Simulation summary

formula; space group; system; method; remark; result
monoclinic GaAl5As6; Cm, No. 8; -; DFT-PBEsol; -; hole mass (harmonic mean over directions) 0.204 m_e
orthorhombic BaPbSi2O6; Amm2, No. 38; -; DFT-PBE; doubtful: it relaxed to a cell whose proportions differ from the given one's by over 8%; hole mass (harmonic mean over directions) 1.103 m_e
high-temperature Ru2Ge3; -; +1.5% biaxial (001) strain at constant perpendicular cell length; mBJ; doubtful: the gap is so narrow that the bands may be inverted; hole mass (harmonic mean over directions) 0.284 m_e
rhombohedral Ga2Al3P2As3; R3m, No. 160; uniaxial strain ε = +2% along [1-100]; DFT (LDA); -; hole mass (harmonic mean over directions) 0.197 m_e
Cs4RhCuC4; P-3m1; +1.5% biaxial strain in the (11-20) plane; DFT-PBEsol; doubtful; hole mass (harmonic mean over directions) 0.825 m_e
rhombohedral BiAlO3; R3m, No. 160; -; DFT-PBEsol; -; hole mass (harmonic mean over directions) 1.401 m_e
BaPbTi2O6; Fm-3m; -; GLLB-SC; -; hole mass (harmonic mean over directions) 0.995 m_e
monoclinic Mo4SSe7; Cm, No. 8; -; DFT (LDA); -; hole mass (harmonic mean over directions) 0.848 m_e
monoclinic Sc4In2GaAlN8; Cm, No. 8; uniaxial strain ε = +4.5% along [010]; DFT (LDA); -; hole mass (harmonic mean over directions) 0.583 m_e
cubic Sr2GaNbO6; Fm-3m, No. 225; -; DFT-PBE; doubtful; hole mass (harmonic mean over directions) 1.224 m_e
tetragonal SnWO5; I4mm, No. 107; -; DFT-PBE; doubtful; hole mass (harmonic mean over directions) 1.544 m_e
orthorhombic Sn2ZrTiO6; Pmm2, No. 25; uniaxial strain ε = +3% along [010]; DFT-PBEsol; -; "hole mass (harmonic mean over directions) 0.482 m_e; energy relative to the unstrained cell 5.123 meV/atom; uniaxial stress, positive in tension 4.217 GPa"
monoclinic LaLuTa2O8; C2, No. 5; ε_biax = -2.4% in the (100) plane; r2SCAN+rVV10; doubtful; hole mass (harmonic mean over directions) 2.556 m_e
trigonal MnZn4S5; P3m1, No. 156; ε_biax = -0.8% in the (11-20) plane; DFT-PBE; -; "hole mass (harmonic mean over directions) 0.668 m_e; largest spin moment on one atom 4.290 μB; energy relative to the unstrained cell 1.033 meV/atom; mean in-plane stress, positive in tension -0.942 GPa"
ScPb2SbO6; P4/mmm; -; optB88-vdW; -; hole mass (harmonic mean over directions) 0.616 m_e
orthorhombic Sn9Ge3O16; C222, No. 21; -; SCAN; -; hole mass (harmonic mean over directions) 1.302 m_e